DFT results

| crystal | symmetry | case | functional | minimum La–Se interatomic distance in charge state +1 [Å] | off-center displacement of La (charge state +1) [Å] |
|---|---|---|---|---|---|
| rock-salt PbSe | Fm-3m | La on Pb's site | DD-RSH-CAM | 3.00 | 0.00 |